Calculated properties

| Compound | Symmetry | Case | Theory | Remark | Surface energy γ [J m-2] |
|---|---|---|---|---|---|
| WC-type NbN | P-6m2 | (11-20) surface, 4.4 Å film | PBE+SOC | doubtful: it includes the strain energy of another functional's geometry | 3.0 |
| SrBiO2Cl | Cmcm | (100) surface, 5.7 Å film | r2SCAN meta-GGA | - | 0.8 |
| TaPtAl2 (010) surface | Pmc21 | 5.7 Å thin film | r2SCAN meta-GGA | doubtful: it includes the strain energy of another functional's geometry | 2.3 |
| NbBSi2 (11-20) surface | R3m | 4.7 Å thin film | GGA-PBE | doubtful: it includes the strain energy of another functional's geometry | 1.4 |
| TiWRu2 (110) surface | P4/mmm | 12.5 Å thin film | GGA-PBEsol | - | 2.7 |
| ilmenite-type LiNbO3 (10-11) surface | - | 13.0 Å thin film | GGA-PBE | - | 0.6 |
| β-LiAl | Fd-3m | (110) surface, 11.2 Å film | GGA-PBE | - | 0.7 |
| Ni3Fe (100) surface | I4/mmm | 3.5 Å thin film | GGA-PBE | - | 2.3 |